Calculated properties

* BeZnS₂ (P4̄m2), -3.6% [001] uniaxial strain, lateral dimensions fixed: DFT (PBEsol) m_h* (harmonic average over directions) 0.426 mₑ, energy relative to the unstrained structure 10.17 meV per atom, uniaxial stress (tension positive) -5.009 GPa